compound, symmetry, method, tuned SR EXX fraction [%], ⟨r²⟩ − ⟨r⟩² of the Wannier function used for tuning [Å²]
BiSbF6, "Pm, monoclinic", an optimally tuned hybrid (PBE-based), 36.2, 0.61